Computed values

crystal; case; theory; remark; ΔG of the product complex vs. separated reactants (25 °C) [kJ/mol]
aqueous cleavage of the Si-Si bond of SiH-Si at a corner of a ten-atom cage cut from silicon and capped with H, as on a (111) face (a cluster model of silicon) by F⁻; microsolvated by 3 extra waters, 1 mol/L etchant, associative route; ωB97M-V/C-PCM//B3LYP-D4; this method missed its lab check; -6.6
hydrolytic Si–F scission in Si(OH)2F-F by H3O⁺ under acidic aqueous conditions; microsolvated by 3 extra waters, 1 mol/L etchant, associative route; ωB97M-V/C-PCM//B3LYP-D4; "this method missed its lab check; probably too high, as the hydronium must stay beside the bond"; 69.8
aqueous Al(OH)2(H2O)-SbH2 + HF reaction (Al–Sb cleavage, AlSb cluster model); pathway with the entering group first bound to the metal, at 1 M etchant with 3 more explicit waters; PBE0-D3(BJ)/SMD//B3LYP-D4; "this method missed its lab check; includes the metal's uptake of water; the metal may hold too few waters"; -107.0
H3O⁺-mediated Si–O bond hydrolysis in Si(OH)2F–OSiH3 (SiO2 cluster model) in aqueous solution; microsolvated by 6 extra waters, 1 mol/L etchant, associative route; ωB97M-V/C-PCM//B3LYP-D4; "this method missed its lab check; probably too high, as the hydronium must stay beside the bond"; 45.2